Calculations on the PtSe2 monolayer supported on a polar α-In2Se3-like Al2Se3 monolayer (1×1/1×1 stack, matching strain applied to the polar layer, its polarization P switched away → toward PtSe2) with rev-vdW-DF2 with spin-orbit coupling (remark: not checked against measurements) yield a change in the site-averaged electrostatic potential difference (PtSe2 minus polar layer) of 1.747 V.